Computed values

Calculations on LaTi2CoIr [Cmcm] with r2SCAN yield an average distance d_avg from Co to the 5 nearest atoms of 2.454 Å.

With HSE06+D3(BJ), we obtain for MoSeTe [Pm] a minimum optical phonon frequency ω_min at the Γ point (imaginary modes negative) of 101.3 1/cm.

Calculations on TaMoCuPt [Pmmm] with r2SCAN yield a ΔEf of -0.2 eV atom⁻¹.

With HSE06, we obtain for CoRu7 [Fm-3m] a ΔEf of 0.3 eV atom⁻¹.

Calculations on CaCoCu2 [R3m] with PBEsol yield a net magnetization of 0.2 μ_B/atom.

With r2SCAN, we obtain for β-zirconium monosilicide [Cmcm] a minimum optical phonon frequency ω_min at the Γ point (imaginary modes negative) of 160.2 1/cm.

Calculations on Sc3Ag2Zn [P4/mmm] with LDA yield a density of electronic states g(E) within roughly 0.2 eV on either side of the Fermi level of 0.905 states/eV per atom.

With LDA, we obtain for LaOPZn [R-3m] (-3% uniaxial strain along [11-20]) a calculated VBM–CBM gap of 1.0 eV. When unstrained LaOPZn (P4/nmm) is measured, the band gap is 1.5 eV (approximate).

Calculations on τ-MnAl [P4/mmm] (+1% uniaxial strain along [100], other dimensions held) with BEEF-vdW yield a calculated VBM–CBM gap of 0.0 eV.

Calculations on AgBiPb [P63mc] with HSE06 (remark: without LO-TO splitting) yield a highest-frequency Γ mode without LO–TO splitting of 106 1/cm.

Calculations on CoIn2Sc3 [P4/mmm] (+2.4% biaxial strain in the (110) plane, other dimensions held) with r2SCAN yield a density of electronic states g(E) within roughly 0.2 eV on either side of the Fermi level of 0.357 states/eV per atom, a spin polarisation near the Fermi level of 7.33 %, a largest local magnetic moment (spin contribution) of 1.623 Bohr magnetons and an average in-plane normal stress (+ tensile, − compressive) of 4.123 GPa.

With r2SCAN, we obtain for CrIr [P4/mmm] a V/N of 13 Å³ per atom.

Calculations on MnFeAuC [P2/m] with r2SCAN+rVV10 (remark: doubtful: it includes the strain energy of another functional's geometry) yield a ΔEf of 0.0 eV atom⁻¹.

With HSE06+D3(BJ), we obtain for I2Cl [C2] a calculated VBM–CBM gap of 2.3 eV.

With HSE06, we obtain for Al8NiPt3 [Pm-3m] (remark: doubtful; without LO-TO splitting) a highest-frequency Γ mode without LO–TO splitting of 321 1/cm.

With PBEsol, we obtain for Mo2Ru4Si5Ta [I4/mmm] a C33 of 408.0 GPa, a C44 of 87.72 GPa, a Voigt-Reuss-Hill Poisson ratio ν_VRH of 0.344, a longitudinal sound velocity vl (polycrystalline) of 6.337 km s⁻¹, a transverse sound velocity vt of the polycrystalline aggregate of 3.094 km s⁻¹ and a Debye temperature ΘD from the average sound velocity of 436.5 K.

Calculations on AgCl12NbTa [P1] with LDA yield a V/N of 22 Å³ per atom.

Calculations on Cl4I2K2Te [I4/mmm] (at 4.5 GPa) with CAM-B3LYP yield a calculated lowest direct bandgap of 5.003 eV.

Calculations on Nb5Zn [Cmmm] with r2SCAN+rVV10 yield a V/N of 17 Å³ per atom.

Calculations on Br6HfMn [R-3] (on the lattice of MnPtBr6) with HSE06 yield a calculated VBM–CBM gap of 3.6 eV.

With PBEsol, we obtain for C6K2N6OsZn [Fm-3m] a V/N of 18 Å³ per atom.

Calculations on HgNbRh2 [I4/mmm] with HSE06 yield a calculated VBM–CBM gap of 0.0 eV.

With HSE06, we obtain for AgHfZn [P-6m2] a calculated VBM–CBM gap of 0.0 eV.

Calculations on FeIr3 [I4/mmm] with PBEsol yield a V/N of 13 Å³ per atom.